Mg2Ir2Al (Immm), 193Ir Mössbauer spectrum
functional: r2SCAN meta-GGA
quadrupole splitting (Ir): -6.50 mm/s
field gradient Vzz (Ir): -41.9 ×10²¹ V/m²
field gradient's asymmetry (Ir): 0.18

GeIr2Mg2 (P4/mbm)
functional: r2SCAN meta-GGA
quadrupole coupling size (Ir): 267 MHz
highest NQR line (Ir): 133 MHz